DFT results

shorted FeCAP made of (001)-oriented Pca21 Hf0.5Zr0.5O2 and Mo(110) electrodes, 8 cation planes thick, ordered alloy, bcc Mo strained to fit the film, abrupt single-domain model, polarization counted from cubic fluorite, with 1 O added for each outermost cation at its top interface, polarized toward the top interface; LDA on r2SCAN+rVV10 geometries (remark: the same calculation in HSE06 missed its lab check); electron barrier (interface that the polarization points away from): 1.28 eV; electron barrier (interface that the polarization points toward): 1.28 eV; hole barrier (interface that the polarization points away from): 2.71 eV; hole barrier (interface that the polarization points toward): 2.71 eV
shorted FeCAP made of (111)-oriented Pca21 Hf0.5Zr0.5O2 and Ru(0001) electrodes, single-domain ordered-alloy slab with 6 cation planes, hexagonal close-packed ruthenium strained to match it, abrupt contacts, P = 0 for cubic fluorite, oxygen excess of 1/4 per outermost cation at the top contact, P directed away from it; r2SCAN+rVV10 (remark: the same calculation in HSE06 missed its lab check); electron barrier (interface that the polarization points away from): 1.90 eV; electron barrier (interface that the polarization points toward): 2.05 eV; hole barrier (interface that the polarization points away from): 2.68 eV; hole barrier (interface that the polarization points toward): 2.53 eV
a shorted capacitor of polar (Pca21) HfO2 (001) between N-ended ZrN(111) electrodes, 8 cation planes thick, rock-salt ZrN strained to fit the film, abrupt single-domain model, polarization counted from cubic fluorite; HSE06 band edges on the r2SCAN+rVV10 line-up (remark: this method missed its lab check; the electrode is strained by up to 6.9%; an electrode reconstructed); electron barrier (interface that the polarization points away from): 3.01 eV; electron barrier (interface that the polarization points toward): 4.22 eV; hole barrier (interface that the polarization points away from): 3.20 eV; hole barrier (interface that the polarization points toward): 1.99 eV
polar o-phase (Pca21) ZrO2(001) with RuAl(110) top and bottom contacts shorted together, single-domain slab with 8 cation planes, RuAl in the CsCl structure strained to fit it, atomically abrupt interfaces, polarization measured from the cubic fluorite structure; PBEsol on r2SCAN+rVV10 geometries (remark: the same calculation in HSE06 missed its lab check); electron barrier (interface that the polarization points away from): 1.34 eV; electron barrier (interface that the polarization points toward): 1.51 eV; hole barrier (interface that the polarization points away from): 2.50 eV; hole barrier (interface that the polarization points toward): 2.33 eV
tetragonal BaTiO3(001) film (space group P4mm) between two short-circuited RuO2-terminated SrRuO3(001) electrodes, 17 cation planes thick, ending in BaO, cubic perovskite SrRuO3 strained to fit the film, abrupt single-domain model, with La in place of all the outermost cations at its top interface, polarized away from the top interface, reached by spontaneous reversal from the opposite polarity; PBEsol with a finer k-mesh on r2SCAN+rVV10 geometries (remark: the same calculation in HSE06 missed its lab check; sensitive to spin; a band edge is near the Fermi level in r2SCAN+rVV10, so carriers may spill into the film); electron barrier (interface that the polarization points away from): 0.21 eV; electron barrier (interface that the polarization points toward): -0.01 eV; hole barrier (interface that the polarization points away from): 1.61 eV; hole barrier (interface that the polarization points toward): 1.83 eV
t-PbTiO3(001) (space group P4mm) between Ni-terminated NiAl(001) electrodes in short circuit, PbO-terminated film of 17 cation planes, NiAl electrodes (CsCl structure) coherently strained to the film, sharp interfaces, monodomain; r2SCAN+rVV10 (remark: the same calculation in HSE06 missed its lab check); electron barrier (interface that the polarization points away from): 1.12 eV; electron barrier (interface that the polarization points toward): 0.45 eV; hole barrier (interface that the polarization points away from): 0.90 eV; hole barrier (interface that the polarization points toward): 1.57 eV
MFM capacitor at V = 0 (film: Pca21 Hf0.5Zr0.5O2 (001), both electrodes: TiN (111) with Ti termination), ordered-alloy film of 8 cation layers, rocksalt TiN strained to the film lattice, monodomain with sharp interfaces, P relative to cubic fluorite, 1/2 O added per outermost cation at the top interface, P directed toward the top electrode; LDA on r2SCAN+rVV10 geometries (remark: the same calculation in HSE06 missed its lab check); electron barrier (interface that the polarization points away from): 0.71 eV; electron barrier (interface that the polarization points toward): 0.38 eV; hole barrier (interface that the polarization points away from): 3.28 eV; hole barrier (interface that the polarization points toward): 3.62 eV
a shorted capacitor of tetragonal (P4mm) BaTiO3 (001) between Pt(001) electrodes, 9 cation planes thick, ending in TiO2, fcc Pt strained to fit the film, abrupt single-domain model, polarity named as it started; PBEsol with a finer k-mesh on r2SCAN+rVV10 geometries (remark: the same calculation in HSE06 missed its lab check; the film is so thin that its interfaces distort its middle; the film lost most of its polarization as it relaxed; carriers spilled into the film in r2SCAN+rVV10, so barriers and fields reflect a pinned band edge, not the interface); electron barrier (interface that the polarization points away from): -0.03 eV; electron barrier (interface that the polarization points toward): -0.07 eV; hole barrier (interface that the polarization points away from): 1.80 eV; hole barrier (interface that the polarization points toward): 1.85 eV
MFM capacitor at V = 0 (film: Pca21 HfO2 (001), both electrodes: VN (111) with N termination), 8 cation monolayers, rocksalt VN epitaxially strained to the ferroelectric, atomically sharp interfaces, monodomain, P referenced to the Fm-3m fluorite phase; spin-polarized r2SCAN+rVV10 on geometries relaxed without spin (remark: the same calculation in HSE06 missed its lab check; an electrode reconstructed); electron barrier (interface that the polarization points away from): 2.61 eV; electron barrier (interface that the polarization points toward): 4.20 eV; hole barrier (interface that the polarization points away from): 2.46 eV; hole barrier (interface that the polarization points toward): 0.87 eV
a shorted capacitor of tetragonal (P4mm) BaTiO3 (001) between LaO-ended LaNiO3(001) electrodes, 17 cation planes thick, ending in TiO2, cubic perovskite LaNiO3 strained to fit the film, abrupt single-domain model; RPBE on r2SCAN+rVV10 geometries (remark: the same calculation in HSE06 missed its lab check; carriers spilled into the film in r2SCAN+rVV10, so barriers and fields reflect a pinned band edge, not the interface); electron barrier (interface that the polarization points away from): 0.46 eV; electron barrier (interface that the polarization points toward): -0.36 eV; hole barrier (interface that the polarization points away from): 1.42 eV; hole barrier (interface that the polarization points toward): 2.24 eV
a shorted capacitor of tetragonal (P42/nmc) Hf0.5Zr0.5O2 (100) between W(110) electrodes, 8 cation planes thick, ordered alloy, clamped to the polar phase's lattice, pseudocubic indices, fourfold axis in the plane along the polar phase's long axis, bcc W strained to fit the film, abrupt single-domain model; r2SCAN+rVV10 (remark: the same calculation in HSE06 missed its lab check); electron barrier (mean of both interfaces): 1.15 eV; hole barrier (mean of both interfaces): 3.70 eV
wurtzite Al0.67Sc0.33N(0001) capacitor with short-circuited Al(111) electrodes, 8 cation planes thick, ordered alloy with zigzag chains of the rarer cation, fcc Al strained to fit the film, abrupt single-domain model, with 1/3 N removed and 1/3 O added for each outermost cation at its top interface, polarized away from the top interface; HSE06 band edges on the r2SCAN+rVV10 line-up (remark: this method missed its lab check); electron barrier (interface that the polarization points away from): 1.19 eV; electron barrier (interface that the polarization points toward): 1.46 eV; hole barrier (interface that the polarization points away from): 3.05 eV; hole barrier (interface that the polarization points toward): 2.78 eV
zero-bias junction of w-Al0.67Sc0.33N(0001) with Al-terminated RuAl(001) on both sides, 8 cation layers thick, ordered alloy with zigzag minority-cation chains, CsCl-type RuAl strained to match the film, abrupt interfaces, single domain; RPBE on r2SCAN+rVV10 geometries (remark: the same calculation in HSE06 missed its lab check; the electrode is strained by up to 5.5%); electron barrier (interface that the polarization points away from): 0.66 eV; electron barrier (interface that the polarization points toward): 0.71 eV; hole barrier (interface that the polarization points away from): 2.30 eV; hole barrier (interface that the polarization points toward): 2.25 eV
wurtzite AlN (0001) film sandwiched between short-circuited SrO-terminated SrIrO3(001) electrodes, film thickness 8 cation planes, cubic perovskite SrIrO3 electrodes strained to the film, sharp interfaces, single domain; r2SCAN+rVV10 (remark: the same calculation in HSE06 missed its lab check; an electrode reconstructed; carriers spilled into the film in r2SCAN+rVV10, so barriers and fields reflect a pinned band edge, not the interface); electron barrier (interface that the polarization points away from): 5.02 eV; electron barrier (interface that the polarization points toward): 1.99 eV; hole barrier (interface that the polarization points away from): -0.19 eV; hole barrier (interface that the polarization points toward): 2.83 eV
polar o-phase (Pca21) HfO2(001) with CoAl(110) top and bottom contacts shorted together, single-domain slab with 8 cation planes, CoAl in the CsCl structure strained to fit it, atomically abrupt interfaces, polarization measured from the cubic fluorite structure; RPBE on r2SCAN+rVV10 geometries (remark: the same calculation in HSE06 missed its lab check; the electrode is strained by up to 7.3%); electron barrier (interface that the polarization points away from): 1.62 eV; electron barrier (interface that the polarization points toward): 2.49 eV; hole barrier (interface that the polarization points away from): 3.02 eV; hole barrier (interface that the polarization points toward): 2.14 eV
a shorted capacitor of tetragonal (P4mm) BaTiO3 (001) between Ir-ended IrAl(001) electrodes, 17 cation planes thick, ending in BaO, CsCl-type IrAl strained to fit the film, abrupt single-domain model; r2SCAN+rVV10 (remark: the same calculation in HSE06 missed its lab check; the electrode is strained by up to 6.2%; carriers spilled into the film in r2SCAN+rVV10, so barriers and fields reflect a pinned band edge, not the interface); electron barrier (interface that the polarization points away from): -0.33 eV; electron barrier (interface that the polarization points toward): 0.67 eV; hole barrier (interface that the polarization points away from): 2.57 eV; hole barrier (interface that the polarization points toward): 1.57 eV
shorted BaTiO3-based FeCAP (P4mm phase, (001) orientation) with Cr(001) electrodes, thickness 17 cation planes, terminated by TiO2, body-centered cubic chromium strained to match the ferroelectric, abrupt junctions, single-domain state; r2SCAN+rVV10 (remark: the same calculation in HSE06 missed its lab check; sensitive to spin; carriers spilled into the film in r2SCAN+rVV10, so barriers and fields reflect a pinned band edge, not the interface); electron barrier (interface that the polarization points away from): 0.55 eV; electron barrier (interface that the polarization points toward): -0.09 eV; hole barrier (interface that the polarization points away from): 1.66 eV; hole barrier (interface that the polarization points toward): 2.30 eV
zero-bias junction of w-AlN(0001) with O-terminated RuO2(101) on both sides, single polar domain, 8 cation layers thick, RuO2 (rutile structure) strained to the film's in-plane lattice; spin-polarized r2SCAN+rVV10 on geometries relaxed without spin (remark: the same calculation in HSE06 missed its lab check; an electrode reconstructed; an interface reacted); electron barrier (interface that the polarization points away from): 4.09 eV; electron barrier (interface that the polarization points toward): 2.74 eV; hole barrier (interface that the polarization points away from): 0.80 eV; hole barrier (interface that the polarization points toward): 2.15 eV
a shorted capacitor of polar (Pca21) ZrO2 (001) between Ta(110) electrodes, 8 cation planes thick, bcc Ta strained to fit the film, abrupt single-domain model, polarization counted from cubic fluorite; LDA on r2SCAN+rVV10 geometries (remark: the same calculation in HSE06 missed its lab check); electron barrier (interface that the polarization points away from): 0.84 eV; electron barrier (interface that the polarization points toward): 1.00 eV; hole barrier (interface that the polarization points away from): 2.99 eV; hole barrier (interface that the polarization points toward): 2.84 eV
a shorted capacitor of wurtzite AlN (0001) between Ti-ended TiC(111) electrodes, 8 cation planes thick, rock-salt TiC strained to fit the film, abrupt single-domain model; r2SCAN+rVV10 (remark: the same calculation in HSE06 missed its lab check); electron barrier (interface that the polarization points away from): 2.05 eV; electron barrier (interface that the polarization points toward): 2.87 eV; hole barrier (interface that the polarization points away from): 2.90 eV; hole barrier (interface that the polarization points toward): 2.08 eV
shorted FeCAP made of (001)-oriented Pca21 Hf0.5Zr0.5O2 and Ag(111) electrodes, ferroelectric: ordered alloy, 8 cation layers, single domain, electrodes: FCC Ag strained to the ferroelectric, interfaces: abrupt, polarization reference: cubic fluorite; RPBE on r2SCAN+rVV10 geometries (remark: the same calculation in HSE06 missed its lab check); electron barrier (interface that the polarization points away from): 1.69 eV; electron barrier (interface that the polarization points toward): 1.86 eV; hole barrier (interface that the polarization points away from): 2.47 eV; hole barrier (interface that the polarization points toward): 2.30 eV
shorted FeCAP made of (001)-oriented Pca21 HfO2 and W(110) electrodes, monodomain film of 6 cation layers, body-centered cubic tungsten strained to match it, abrupt interfaces, cubic fluorite as the nonpolar reference; HSE06 band edges on the r2SCAN+rVV10 line-up (remark: this method missed its lab check; the film is so thin that its interfaces distort its middle); electron barrier (interface that the polarization points away from): 2.33 eV; electron barrier (interface that the polarization points toward): 2.59 eV; hole barrier (interface that the polarization points away from): 3.86 eV; hole barrier (interface that the polarization points toward): 3.60 eV
Rh(001)/Pca2_1-Hf0.5Zr0.5O2(001)/Rh(001) junction in short circuit, ferroelectric: ordered alloy, 8 cation layers, single domain, electrodes: FCC Rh strained to the ferroelectric, interfaces: abrupt, polarization reference: cubic fluorite; PBEsol with a finer k-mesh on r2SCAN+rVV10 geometries (remark: the same calculation in HSE06 missed its lab check; the electrode is strained by up to 6.2%; an electrode reconstructed); electron barrier (interface that the polarization points away from): 1.95 eV; electron barrier (interface that the polarization points toward): 2.32 eV; hole barrier (interface that the polarization points away from): 2.09 eV; hole barrier (interface that the polarization points toward): 1.72 eV
shorted PbTiO3-based FeCAP (P4mm phase, (001) orientation) with Pt(001) electrodes, 17 cation-containing layers, PbO facing the electrodes, film at -1% equibiaxial strain, face-centred cubic Pt strained into registry with it, atomically abrupt, monodomain; r2SCAN+rVV10 (remark: the same calculation in HSE06 missed its lab check); electron barrier (interface that the polarization points away from): 1.40 eV; electron barrier (interface that the polarization points toward): 0.97 eV; hole barrier (interface that the polarization points away from): 0.65 eV; hole barrier (interface that the polarization points toward): 1.08 eV
shorted BaTiO3-based FeCAP (P4mm phase, (001) orientation) with Au(001) electrodes, 17 cation planes thick, ending in BaO, fcc Au strained to fit the film, abrupt single-domain model; LDA on r2SCAN+rVV10 geometries (remark: the same calculation in HSE06 missed its lab check); electron barrier (interface that the polarization points away from): 1.13 eV; electron barrier (interface that the polarization points toward): 0.67 eV; hole barrier (interface that the polarization points away from): 0.64 eV; hole barrier (interface that the polarization points toward): 1.10 eV
shorted FeCAP made of (001)-oriented Pca21 ZrO2 and Ru(0001) electrodes, film thickness: 8 cation planes, electrodes: hcp Ru strained to the film, interfaces: abrupt, single domain, P reference: cubic fluorite; PBEsol on r2SCAN+rVV10 geometries (remark: the same calculation in HSE06 missed its lab check; the electrode is strained by up to 5.5%); electron barrier (interface that the polarization points away from): 1.71 eV; electron barrier (interface that the polarization points toward): 1.88 eV; hole barrier (interface that the polarization points away from): 2.14 eV; hole barrier (interface that the polarization points toward): 1.97 eV
shorted FeCAP made of (001)-oriented Pca21 HfO2 and Ti(0001) electrodes, film thickness: 8 cation planes, electrodes: hcp Ti strained to the film, interfaces: abrupt, single domain, P reference: cubic fluorite; PBEsol on r2SCAN+rVV10 geometries (remark: the same calculation in HSE06 missed its lab check); electron barrier (interface that the polarization points away from): 0.96 eV; electron barrier (interface that the polarization points toward): 0.72 eV; hole barrier (interface that the polarization points away from): 3.41 eV; hole barrier (interface that the polarization points toward): 3.65 eV
ferroelectric orthorhombic (Pca2_1) HfO2(001) sandwiched between short-circuited Si-terminated WSi2(001) electrodes, 8 cation planes thick, tetragonal WSi2 strained to fit the film, abrupt single-domain model, polarization counted from cubic fluorite; PBEsol on r2SCAN+rVV10 geometries (remark: the same calculation in HSE06 missed its lab check); electron barrier (interface that the polarization points away from): 1.62 eV; electron barrier (interface that the polarization points toward): 2.23 eV; hole barrier (interface that the polarization points away from): 2.82 eV; hole barrier (interface that the polarization points toward): 2.21 eV
a shorted capacitor of wurtzite AlN (0001) between Co-ended CoSi2(001) electrodes, 8 cation planes thick, fluorite-type CoSi2 strained to fit the film, abrupt single-domain model; LDA on r2SCAN+rVV10 geometries (remark: the same calculation in HSE06 missed its lab check; an electrode reconstructed); electron barrier (interface that the polarization points away from): 3.16 eV; electron barrier (interface that the polarization points toward): 1.87 eV; hole barrier (interface that the polarization points away from): 1.12 eV; hole barrier (interface that the polarization points toward): 2.42 eV
shorted FeCAP made of (001)-oriented Pca21 HfO2 and Ag(111) electrodes, thickness 8 cation planes, fcc-Ag strained in plane to the ferroelectric, atomically sharp interfaces, monodomain, polarization with respect to the cubic fluorite phase; PBEsol on r2SCAN+rVV10 geometries (remark: the same calculation in HSE06 missed its lab check); electron barrier (interface that the polarization points away from): 2.38 eV; electron barrier (interface that the polarization points toward): 2.00 eV; hole barrier (interface that the polarization points away from): 1.99 eV; hole barrier (interface that the polarization points toward): 2.37 eV
zero-bias junction of w-AlN(0001) with Ta-terminated TaC(111) on both sides, film: 8 cation layers, single domain, electrodes: cubic (B1) TaC strained to film, interfaces: abrupt; TASK on r2SCAN+rVV10 geometries (remark: the same calculation in HSE06 missed its lab check); electron barrier (interface that the polarization points away from): 3.41 eV; electron barrier (interface that the polarization points toward): 2.47 eV; hole barrier (interface that the polarization points away from): 2.58 eV; hole barrier (interface that the polarization points toward): 3.52 eV
VN(001)/P4mm-PbTiO3(001)/VN(001) capacitor under short-circuit boundary conditions, 17 cation planes thick, ending in TiO2, rock-salt VN strained to fit the film, abrupt single-domain model; RPBE on r2SCAN+rVV10 geometries (remark: the same calculation in HSE06 missed its lab check; the electrode is strained by up to 5.3%; sensitive to the k-mesh; carriers spilled into the film in r2SCAN+rVV10, so barriers and fields reflect a pinned band edge, not the interface); electron barrier (interface that the polarization points away from): 0.18 eV; electron barrier (interface that the polarization points toward): -0.35 eV; hole barrier (interface that the polarization points away from): 1.54 eV; hole barrier (interface that the polarization points toward): 2.07 eV